Simulation summary

GGA-PBEsol run on Ba1 Hf2 O6 Sn1 (P4/mmm, tetragonal), external pressure of 10 GPa (remark: doubtful) finished: orientationally averaged effective hole mass (harmonic average) = 0.779 mₑ
r²SCAN run on Sc4InN5 (R-3m), +1.5% uniaxial strain along [11-20] finished: orientationally averaged effective hole mass (harmonic average) = 0.410 mₑ, strain energy Es = 2.721 meV/atom, stress along the uniaxial loading direction (positive for tension) = 5.295 GPa
GGA-PBE run on Tl2As2SnS6 (P-3) finished: orientationally averaged effective hole mass (harmonic average) = 1.151 mₑ
GGA-PBEsol run on Al1 Ga1 In2 S6 (P-6m2, hexagonal) finished: orientationally averaged effective hole mass (harmonic average) = 0.790 mₑ, Hill shear modulus = 30.07 GPa, Young's modulus E in the Hill approximation = 80.47 GPa, single-crystal elastic constant C11 = 117.0 GPa, single-crystal elastic constant C12 = 82.74 GPa
GGA-PBE run on LaBiAl2O6 (P42/mcm) finished: orientationally averaged effective hole mass (harmonic average) = 1.178 mₑ, ΔE relative to the I-42m configuration = 2.330 meV/atom
GGA-PBE run on Ge3 N8 Si3 (C2, monoclinic), uniaxial [100] strain of +3.6%, laterally clamped (remark: doubtful) finished: orientationally averaged effective hole mass (harmonic average) = 1.429 mₑ, strain energy Es = 17.07 meV/atom
GGA-PBEsol run on Mg3 O8 Zn5 (P3m1, trigonal), [11-20]–[0001] shear strain: +4.5% finished: orientationally averaged effective hole mass (harmonic average) = 0.906 mₑ, strain energy Es = 3.034 meV/atom, σ_shear = 1.833 GPa
r2SCAN+rVV10 run on Ba2 O9 Sr1 Ti3 (Pm, monoclinic), ε_biax = +2.4% in the (001) plane (remark: doubtful) finished: orientationally averaged effective hole mass (harmonic average) = 1.246 mₑ
GGA-PBEsol run on Pb5S2Se2Te (R-3m) (remark: doubtful: the gap is so narrow that the bands may be inverted) finished: orientationally averaged effective hole mass (harmonic average) = 0.105 mₑ
GGA-PBEsol run on Ge3 Si11 (Imm2, orthorhombic), external pressure of 1.5 GPa finished: orientationally averaged effective hole mass (harmonic average) = 0.199 mₑ
GGA-PBE run on cubic BaSnO3 (remark: doubtful) finished: orientationally averaged effective hole mass (harmonic average) = 1.026 mₑ
LDA run on Br8 Hf1 Ti1 (P2, monoclinic) (remark: doubtful) finished: orientationally averaged effective hole mass (harmonic average) = 1.109 mₑ
r²SCAN run on anatase-type SnO2, ε_biax = -3% in the (100) plane (remark: doubtful) finished: orientationally averaged effective hole mass (harmonic average) = 2.863 mₑ
GGA-PBE run on Ge1 O8 Si2 Sn1 (Pmmm, orthorhombic) finished: orientationally averaged effective hole mass (harmonic average) = 1.484 mₑ
LDA run on Mg2 O4 Si1 (Fd-3m, cubic), -2.4% uniaxial deformation along [110] finished: orientationally averaged effective hole mass (harmonic average) = 1.868 mₑ, strain energy Es = 5.369 meV/atom, stress along the uniaxial loading direction (positive for tension) = -7.917 GPa
GGA-PBE run on Ag2 C1 O3 (C2/m, monoclinic), fixed Na2CO3 cell finished: orientationally averaged effective hole mass (harmonic average) = 1.722 mₑ
GGA-PBEsol run on Cu1 Ge2 Na2 O6 (P21/c, monoclinic) (remark: doubtful) finished: orientationally averaged effective hole mass (harmonic average) = 9.193 mₑ
GLLB-SC run on C6 Cs2 Ir1 Li1 N6 (Fm-3m, cubic) finished: orientationally averaged effective hole mass (harmonic average) = 2.413 mₑ
LDA run on Cd5 S2 Te8 Zn5 (Cm, monoclinic), +2% biaxial strain parallel to (100), zero out-of-plane strain (remark: doubtful: the gap is so narrow that the bands may be inverted) finished: orientationally averaged effective hole mass (harmonic average) = 0.139 mₑ
GGA-PBE run on Cd1 S3 Se1 Zn3 (Cm, monoclinic), ε_biax = +0.8% in the (001) plane finished: orientationally averaged effective hole mass (harmonic average) = 0.355 mₑ, strain energy Es = 0.818 meV/atom, mean in-plane stress (negative in compression) = 0.727 GPa
GGA-PBEsol run on Ag2 Al2 S3 Se1 (C2, monoclinic), ε_biax = -1.5% in the (001) plane finished: orientationally averaged effective hole mass (harmonic average) = 0.574 mₑ, strain energy Es = 2.479 meV/atom, mean in-plane stress (negative in compression) = -1.208 GPa
GLLB-SC run on Hf2 S7 Se1 Sn2 (P1, triclinic), ε_biax = +1.5% in the (001) plane finished: orientationally averaged effective hole mass (harmonic average) = 0.742 mₑ
r²SCAN run on Cl1 Cr1 O1, 2D sheet finished: orientationally averaged effective hole mass (harmonic average) = 0.893 mₑ, highest spin moment of any atom = 2.446 μB
GGA-PBEsol run on O2 Si1 (Pccn, orthorhombic), ε_biax = +1% in the (100) plane finished: orientationally averaged effective hole mass (harmonic average) = 2.419 mₑ, strain energy Es = 1.530 meV/atom, mean in-plane stress (negative in compression) = 1.909 GPa